First-principles data

## SmPdP in P63/mmc
r2SCAN meta-GGA results
reflectivity (450 nm): 35 %
reflectivity (550 nm): 47 %
reflectivity (633 nm): 47 %
reflectivity (650 nm): 46 %

## orthorhombic In1 Ru2 Y2 in Immm, No. 71
r2SCAN meta-GGA results
reflectivity (450 nm): 52 %
reflectivity (550 nm): 53 %
reflectivity (633 nm): 52 %
reflectivity (650 nm): 52 %

## orthorhombic In4 La1 Ni1 in Pmma, No. 51
r2SCAN meta-GGA results
reflectivity (450 nm): 57 %
reflectivity (550 nm): 58 %
reflectivity (633 nm): 64 %
reflectivity (650 nm): 65 %

## orthorhombic Bi1 Ca1 O3 in Pnma, No. 62
r2SCAN meta-GGA results
reflectivity (450 nm): 14 %
reflectivity (550 nm): 18 %
reflectivity (633 nm): 18 %
reflectivity (650 nm): 17 %

## NbNi4Au in F-43m
r2SCAN meta-GGA results
reflectivity (450 nm): 58 %
reflectivity (550 nm): 57 %
reflectivity (633 nm): 60 %
reflectivity (650 nm): 62 %

## tetragonal As1 Pd3 Sr1 in P4/nmm, No. 129
r2SCAN meta-GGA results
reflectivity (450 nm): 44 %
reflectivity (550 nm): 50 %
reflectivity (633 nm): 49 %
reflectivity (650 nm): 48 %

## tetragonal Hf2 Pd9 Zn1 in P4/mmm, No. 123
r2SCAN meta-GGA results
reflectivity (450 nm): 62 %
reflectivity (550 nm): 59 %
reflectivity (633 nm): 57 %
reflectivity (650 nm): 56 %

## trigonal Mo2 Ni1 P4 Ti1 in P-3m1, No. 164
r2SCAN meta-GGA results
reflectivity (450 nm): 51 %
reflectivity (550 nm): 49 %
reflectivity (633 nm): 46 %
reflectivity (650 nm): 46 %

## IrPd2Ga2 in Cmmm
r2SCAN meta-GGA results
reflectivity (450 nm): 41 %
reflectivity (550 nm): 47 %
reflectivity (633 nm): 51 %
reflectivity (650 nm): 52 %

## rhombohedral C1 Hf8 N4 in R-3m, No. 166
r2SCAN meta-GGA results
reflectivity (450 nm): 50 %
reflectivity (550 nm): 52 %
reflectivity (633 nm): 53 %
reflectivity (650 nm): 53 %

## hexagonal B2 La1 Pt8 Sr1 in P6/mmm, No. 191
r2SCAN meta-GGA results
reflectivity (450 nm): 54 %
reflectivity (550 nm): 57 %
reflectivity (633 nm): 61 %
reflectivity (650 nm): 60 %

## hexagonal Hf1 Mn2 in P63/mmc, No. 194
r2SCAN meta-GGA results
reflectivity (450 nm): 53 %
reflectivity (550 nm): 56 %
reflectivity (633 nm): 58 %
reflectivity (650 nm): 59 %

## orthorhombic Bi1 In2 Te3 in Immm, No. 71
r2SCAN+rVV10 results
reflectivity (450 nm): 65 %
reflectivity (550 nm): 60 %
reflectivity (633 nm): 60 %
reflectivity (650 nm): 60 %

## Ca4InGe3 in Pmm2
r2SCAN meta-GGA results
reflectivity (450 nm): 49 %
reflectivity (550 nm): 40 %
reflectivity (633 nm): 39 %
reflectivity (650 nm): 39 %

## monoclinic Bi6 Ca1 Y5 in C2/m, No. 12
r2SCAN+rVV10 results
reflectivity (450 nm): 36 %
reflectivity (550 nm): 34 %
reflectivity (633 nm): 35 %
reflectivity (650 nm): 35 %

## ZrNbMo in I4mm
r2SCAN meta-GGA results
reflectivity (450 nm): 59 %
reflectivity (550 nm): 61 %
reflectivity (633 nm): 61 %
reflectivity (650 nm): 61 %